DFT results

RbScO2 (P63/mmc, no. 194), gap: G0W0 by the Bethe-Salpeter equation (on r²SCAN's bands) => BSE binding energy of the lowest singlet exciton 0.749 eV, first bright exciton energy above S1 50 meV, energy spacing from the lowest singlet exciton (S1) to the first nondark one 50 meV, first bright exciton's total oscillator strength 1.41 per nm³, oscillator strength of the first bright exciton along its strongest polarization direction 2.1 per nm³, exciton singlet–triplet splitting 169.5 meV
(NO2F)2(ClF) (Pm, no. 6) by the Bethe-Salpeter equation (on r²SCAN's bands) => BSE binding energy of the lowest singlet exciton 5.738 eV, first bright exciton energy above S1 3286 meV, first bright exciton's total oscillator strength 0.13 per nm³, oscillator strength of the first bright exciton along its strongest polarization direction 0.4 per nm³, exciton singlet–triplet splitting 1199.5 meV
Nb2S3Cl4 (P1, no. 1), gap: HSE06 by the Bethe-Salpeter equation (on r²SCAN's bands) => BSE binding energy of the lowest singlet exciton 1.217 eV, exciton singlet–triplet splitting 349.3 meV
double perovskite Ba2LuSbO6, gap: HSE06 by the Bethe-Salpeter equation (on r²SCAN's bands) => BSE binding energy of the lowest singlet exciton 0.395 eV, first bright exciton energy above S1 280 meV, first bright exciton's total oscillator strength 2.98 per nm³, oscillator strength of the first bright exciton along its strongest polarization direction 3.0 per nm³, exciton singlet–triplet splitting 191.6 meV
Ca2CdWO6 (R3, no. 146), gap: G0W0 by the Bethe-Salpeter equation (on r²SCAN's bands) => BSE binding energy of the lowest singlet exciton 1.130 eV, first bright exciton energy above S1 261 meV, energy spacing from the lowest singlet exciton (S1) to the first nondark one 0.000 meV, first bright exciton's total oscillator strength 0.88 per nm³, oscillator strength of the first bright exciton along its strongest polarization direction 1.3 per nm³, exciton singlet–triplet splitting 348.6 meV
germanium disulphide-II by the Bethe-Salpeter equation (on r²SCAN's bands) => BSE binding energy of the lowest singlet exciton 0.513 eV, first bright exciton energy above S1 0.000 meV, first bright exciton's total oscillator strength 0.32 per nm³, exciton singlet–triplet splitting 237.4 meV
Cs2(N3)Cl (I4/mmm), gap: HSE06 by the Bethe-Salpeter equation (on r²SCAN's bands) => BSE binding energy of the lowest singlet exciton 3.137 eV, first bright exciton energy above S1 2488 meV, exciton singlet–triplet splitting 1076.9 meV
Ba2(BH4)As (R3m, no. 160) by the Bethe-Salpeter equation (on r²SCAN's bands) => BSE binding energy of the lowest singlet exciton 0.249 eV, first bright exciton energy above S1 5 meV, first bright exciton's total oscillator strength 0.48 per nm³, exciton singlet–triplet splitting 38.5 meV
Cs2CuHCl6 (I4/mmm) by the Bethe-Salpeter equation (on r²SCAN's bands) => BSE binding energy of the lowest singlet exciton 1.411 eV, first bright exciton energy above S1 787 meV, energy spacing from the lowest singlet exciton (S1) to the first nondark one 708 meV, exciton singlet–triplet splitting 274.8 meV
beta-indium monochloride, gap: G0W0 by the Bethe-Salpeter equation (on r²SCAN's bands) => BSE binding energy of the lowest singlet exciton 0.398 eV, energy difference ΔE between the lowest bright exciton and the lowest singlet state 151 meV, first bright exciton's total oscillator strength 0.29 per nm³, oscillator strength of the first bright exciton along its strongest polarization direction 0.9 per nm³, exciton singlet–triplet splitting 314.5 meV
Na2MgGeS4 (I-4, no. 82) by the Bethe-Salpeter equation (on r²SCAN's bands) => BSE binding energy of the lowest singlet exciton 0.957 eV, first bright exciton energy above S1 342 meV, first bright exciton's total oscillator strength 1.54 per nm³, oscillator strength of the first bright exciton along its strongest polarization direction 4.6 per nm³, exciton singlet–triplet splitting 314.6 meV
KLiTe (P4/nmm) by the Bethe-Salpeter equation (on r²SCAN's bands) => BSE binding energy of the lowest singlet exciton 0.261 eV, first bright exciton energy above S1 0.000 meV
K2NiS2 (Immm, no. 71) by the Bethe-Salpeter equation (on r²SCAN's bands) => BSE binding energy of the lowest singlet exciton 0.929 eV, energy spacing from the lowest singlet exciton (S1) to the first nondark one 780 meV, exciton singlet–triplet splitting 688.3 meV
antifluorite rubidium(I) oxide by the Bethe-Salpeter equation (on r²SCAN's bands) => BSE binding energy of the lowest singlet exciton 0.616 eV
zinc(II) chloride (I4/mcm, no. 140) by the Bethe-Salpeter equation (on r²SCAN's bands) => BSE binding energy of the lowest singlet exciton 0.896 eV, first bright exciton energy above S1 0.000 meV, energy spacing from the lowest singlet exciton (S1) to the first nondark one 0.000 meV, first bright exciton's total oscillator strength 3.33 per nm³, oscillator strength of the first bright exciton along its strongest polarization direction 5.0 per nm³, exciton singlet–triplet splitting 545.1 meV
CdAlCl4 (P-3) by the Bethe-Salpeter equation (on r²SCAN's bands) => BSE binding energy of the lowest singlet exciton 1.004 eV, first bright exciton energy above S1 0.000 meV, first bright exciton's total oscillator strength 2.48 per nm³, oscillator strength of the first bright exciton along its strongest polarization direction 7.4 per nm³, exciton singlet–triplet splitting 1147.6 meV
Cs2BaHg2F4 (C2/m) by the Bethe-Salpeter equation (on r²SCAN's bands) => BSE binding energy of the lowest singlet exciton 0.940 eV, first bright exciton energy above S1 0.000 meV, energy spacing from the lowest singlet exciton (S1) to the first nondark one 0.000 meV, first bright exciton's total oscillator strength 5.32 per nm³, oscillator strength of the first bright exciton along its strongest polarization direction 16.0 per nm³, exciton singlet–triplet splitting 428.7 meV
CuScCl4 (I41/a, no. 88) by the Bethe-Salpeter equation (on r²SCAN's bands) => BSE binding energy of the lowest singlet exciton 0.531 eV, first bright exciton energy above S1 288 meV, first bright exciton's total oscillator strength 0.17 per nm³, oscillator strength of the first bright exciton along its strongest polarization direction 0.3 per nm³, exciton singlet–triplet splitting 9.6 meV
P4S (Amm2, no. 38) by the Bethe-Salpeter equation (on r²SCAN's bands) => BSE binding energy of the lowest singlet exciton 0.383 eV, first bright exciton energy above S1 0.000 meV, energy spacing from the lowest singlet exciton (S1) to the first nondark one 0.000 meV
elpasolite Cs2NaBiF6 (Fm-3m) by the Bethe-Salpeter equation (on r²SCAN's bands) => BSE binding energy of the lowest singlet exciton 2.136 eV, first bright exciton energy above S1 0.000 meV, energy spacing from the lowest singlet exciton (S1) to the first nondark one 0.000 meV, first bright exciton's total oscillator strength 3.93 per nm³, oscillator strength of the first bright exciton along its strongest polarization direction 3.9 per nm³, exciton singlet–triplet splitting 1095.2 meV
lithium scandium oxide (I41/amd, no. 141), gap: G0W0 by the Bethe-Salpeter equation (on r²SCAN's bands) => BSE binding energy of the lowest singlet exciton 0.524 eV, first bright exciton energy above S1 239 meV, energy spacing from the lowest singlet exciton (S1) to the first nondark one 239 meV, exciton singlet–triplet splitting 31.4 meV
fergusonite LuNbO4 (C2/c), gap: G0W0 by the Bethe-Salpeter equation (on r²SCAN's bands) => BSE binding energy of the lowest singlet exciton 1.007 eV, first bright exciton energy above S1 480 meV, first bright exciton's total oscillator strength 0.22 per nm³, oscillator strength of the first bright exciton along its strongest polarization direction 0.7 per nm³, exciton singlet–triplet splitting 134.1 meV
ordered Ge0.5Si0.5S2 (P-42c, no. 112) by the Bethe-Salpeter equation (on r²SCAN's bands) => BSE binding energy of the lowest singlet exciton 0.180 eV, exciton singlet–triplet splitting 20.8 meV
selenious anhydride (P212121, no. 19) by the Bethe-Salpeter equation (on r²SCAN's bands) => BSE binding energy of the lowest singlet exciton 1.233 eV, first bright exciton energy above S1 106 meV, energy spacing from the lowest singlet exciton (S1) to the first nondark one 106 meV, first bright exciton's total oscillator strength 2.58 per nm³, oscillator strength of the first bright exciton along its strongest polarization direction 7.7 per nm³, exciton singlet–triplet splitting 492.2 meV